Computed values

Task: estimate the HSE06 hybrid DFT result for defect complex of an indium vacancy and an added hydrogen atom near the a-HfO2/a-In2O3 heterointerface (3.0 Å into the a-In2O3 from interface 1) (remark: one site in one model; a broken-symmetry spin state; its depth differs with its charge; this method missed its lab check).
Answer: isotropic O-17 hyperfine coupling of the atom with the most spin (charge state +3) -75.2 MHz

Q: What does HSE06 hybrid DFT give for interstitial O atom in the vicinity of the a-SiO2/a-InGaZnO4 interface (d = 3.0 Å from interface 2 into a-InGaZnO4, first shell: 1 In / 1 O (charge +1), 3 In (charge -2)) (remark: one site in one model; this method missed its lab check)?
A: The isotropic O-17 hyperfine coupling of the atom with the most spin (charge state +1) is -54.1 MHz.